Computed values

Calculations on Sr3CaAg [Cm] with r²SCAN yield a computed band gap of 0.00 eV.